PBEsol run on ZrNb5C5 (C2/m), dilute F solute finished: enthalpy of solution of F substituting for C = -3.48 eV, C-site substitutional solution enthalpy of F at solute saturation = 1.03 eV, change in supercell volume on replacing one carbon atom with fluorine = 3.6 Å³
r2SCAN run on Ta5ZrC6 (C2/m, no. 12), dilute-limit F incorporation finished: enthalpy of solution of F substituting for C = -2.30 eV, C-site substitutional solution enthalpy of F at solute saturation = 2.29 eV, change in supercell volume on replacing one carbon atom with fluorine = 5.2 Å³
r2SCAN run on Ta3ZrC4 (I4/mmm, no. 139), dilute-limit F incorporation finished: enthalpy of solution of F substituting for C = -2.62 eV, C-site substitutional solution enthalpy of F at solute saturation = 1.98 eV, change in supercell volume on replacing one carbon atom with fluorine = 5.5 Å³
r2SCAN run on MAX-phase GaTi2C, dilute-limit F incorporation finished: enthalpy of solution of F substituting for C = -3.17 eV, C-site substitutional solution enthalpy of F at solute saturation = 1.57 eV, change in supercell volume on replacing one carbon atom with fluorine = -1.0 Å³